{"compound": "dissociative electron ionisation of an isolated GaCl2(NiPr2) molecule into GaCl(NiPr2)⁺, atomic chlorine and 2 outgoing electrons", "method": "B2GP-PLYP-D3(BJ)//ωB97X-D3(BJ)", "remark": "not checked against measurements", "minimum energy thermochemically required for the reaction at 0 K [eV]": 10.81}
{"compound": "clean tetragonal SrTiO3(001) with TiO2 as the outermost layer", "system": "etch step *OH + *OH → *O + H2O(g) (H2O forming from OH and a neighbouring OH; once the site has reacted with 2 HCl), 1.21 nm² cell", "method": "ωB97M-V//r2SCAN+rVV10", "remark": "not checked against measurements; other bonds change too; the initial surface may have a lower form", "reaction energy to the separated products, at the best site found [eV]": 1.61}